Computed values

rev-vdW-DF2 gives trigonal ordered MoPtSe3.5Te0.5 in P3m1 a formation energy per atom of -0.3 eV/atom.
GGA-PBEsol predicts that tetragonal ordered Fe2NiIn0.5Ga0.5 in P-4m2 has a formation energy per atom of 0.0 eV/atom.
r²SCAN predicts that tetragonal intermetallic YAu2Al2 in I4/mmm has a formation energy per atom of -0.8 eV/atom.
HSE predicts that TiMnCoSn in F-43m has a formation energy per atom of 0.1 eV/atom.
LDA gives trigonal HgAsN in P3m1 a formation energy per atom of 0.2 eV/atom.
RPA@r²SCAN predicts that cubic intermetallic HfLi4Zn in F-43m has a formation energy per atom of 0.3 eV/atom.
r²SCAN predicts that orthorhombic Ru4Zr2TaGe2Si2 in Immm has a formation energy per atom of -0.6 eV/atom.
MS-PBEl gives tetragonal silver nickel aluminum telluride (AgNi2AlTe4) in I-42m (remark: doubtful: it includes the strain energy of another functional's geometry) a formation energy per atom of -0.1 eV/atom.
LAK gives orthorhombic ordered Ga0.625Al0.375As0.125Sb0.875 in Pmm2 (remark: doubtful: it includes the strain energy of another functional's geometry) a formation energy per atom of -0.3 eV/atom.
r²SCAN+rVV10 predicts that hexagonal MoNb2S4Se2 in P-6m2 has a formation energy per atom of -1.1 eV/atom.
SevenNet-l3i5 (machine-learned potential) gives rhombohedral ordered Zr0.5Hf0.5O2 in R-3m a formation energy per atom of -3.4 eV/atom.
rSCAN gives tetragonal intermetallic ZrPdAg in I4mm a formation energy per atom of -0.5 eV/atom.
GGA-PBEsol gives Ta2NbReSe8 in Pmm2 (remark: doubtful: it includes the strain energy of another functional's geometry) a formation energy per atom of -0.7 eV/atom.
GGA-PBEsol gives tetragonal Zn7STe6 in I-4m2 a formation energy per atom of -0.4 eV/atom.
HSE gives Cd8SeTe7 in Pmm2 a formation energy per atom of -0.6 eV/atom.
r²SCAN+D3(BJ)-ATM predicts that Sr2Ir in I4/mcm has a formation energy per atom of -0.1 eV/atom.
HSE gives tetragonal intermetallic IrPtNi2Al4 in I4mm (remark: doubtful: it includes the strain energy of another functional's geometry) a formation energy per atom of -0.9 eV/atom.
r²SCAN+rVV10 predicts that rhombohedral Zr8SiC3 in R-3m has a formation energy per atom of -0.6 eV/atom.
SevenNet-0 (machine-learned potential) gives tetragonal intermetallic ZrPd6Bi in P4/mmm a formation energy per atom of -0.5 eV/atom.
PET-OMat-S (machine-learned potential) gives tetragonal intermetallic V2MnPd9 in P4/mmm a formation energy per atom of -0.3 eV/atom.
TM predicts that orthorhombic intermetallic La4RuAg3 in Pmm2 (remark: doubtful: it includes the strain energy of another functional's geometry) has a formation energy per atom of -0.2 eV/atom.
SevenNet-l3i5 (machine-learned potential) predicts that orthorhombic lead tin sulfide (Pb2SnS3) in Immm has a formation energy per atom of -0.5 eV/atom.
HSE gives tetragonal ordered MnAl0.5Ga0.5 in P4/mmm (remark: doubtful) a formation energy per atom of -0.1 eV/atom.
HSE gives orthorhombic Ba2Pd3SiZn4 in C222 a formation energy per atom of -0.5 eV/atom.
GGA-PBEsol gives orthorhombic intermetallic CoPt3Ni2V3 in Imm2 a formation energy per atom of 0.0 eV/atom.
HSE predicts that monoclinic La3Ca3As2PS3 in Cm has a formation energy per atom of -2.0 eV/atom.
LDA predicts that a sheet of NbWTe4 (remark: doubtful: it includes the strain energy of another functional's geometry) has a formation energy per atom of -0.2 eV/atom.
GGA-PBEsol gives trigonal zirconium carbide (Zr2C) in P-3m1 a formation energy per atom of -0.6 eV/atom.
r²SCAN gives HfIr6Ge6 in P6/mmm a formation energy per atom of -0.2 eV/atom.
AM05 predicts that trigonal ZrTaGeSn in P3m1 (remark: doubtful: it includes the strain energy of another functional's geometry) has a formation energy per atom of -0.2 eV/atom.
GGA-PBEsol predicts that hexagonal intermetallic CeCuPb in P63/mmc has a formation energy per atom of -0.2 eV/atom.
r²SCAN gives tetragonal intermetallic CaPdMg6 in P4/mmm a formation energy per atom of -0.1 eV/atom.